PET-OMAD-S (machine-learned potential) run on Mg2ScIn (P4/mmm) finished: cell volume per atom = 21.5 A^3/atom
PET-OMat-S (machine-learned potential) run on GaWO4F (No. 129) finished: shear modulus (VRH average) = 42.71 GPa, Young's modulus (Voigt–Reuss–Hill average) = 108.3 GPa, C11 = 200.6 GPa, C12 = 75.92 GPa, C13 = 55.56 GPa, C33 = 63.26 GPa